[r2SCAN] tetragonal NbAs [I41md, tetragonal], free-standing (100) slab, 0.69 nm thick,, 4 atomic planes, ordered array of 2.4 N adatoms per nm² on the upper surface (remark: this method missed its lab check on elements' work functions; magnetic here, unlike the bulk, perhaps spuriously): electron work function W, mean of the top and bottom sides = 4.80 eV